Formula & Space group & Case & Functional & Remark & Result \\
\hline
(0001) GaLiRb$_2$F$_6$ surface & R-3m & terminated by a half layer of Li, with RbF$_3$ beneath, from the bulk band edges & r²SCAN & - & electron affinity -0.6 eV \\
VAl$_{1.5}$Pt$_{1.5}$ & I4/mmm & random solid solution & r²SCAN & - & mean absolute spin magnetic moment within V atomic spheres 1.82 μ_B \\
Te2SO7 & Pmn21 & interstitial Li, in the growth that favours it most & r²SCAN+rVV10 with HSE06 band edges & further charges may be stable; The perfect crystal gains by a distortion that a defect or a carrier set off in another calculation, so it is probably unstable at 0 K, and these numbers are for the undistorted form & formation energy ΔE$_f$ with the Fermi level at the center of the bandgap 0.72 eV \\
(001) Cu$_4$Gd$_4$Rb$_2$S$_9$ surface & C2/m & RbCuS-terminated, with S beneath, from the bulk band edges & r²SCAN & - & electron affinity 2.8 eV \\